Simulation summary

compound & space group & theory & largest lasting magnetic moment of any d shell in the paramagnetic regime [μB] & max. d-shell μ$_{inst}$ [μB] \\
\hline
Fe$_{3}$Ir & R$\bar{3}$m, rhombohedral & PBEsol+DMFT & 2.184 & 2.562 \\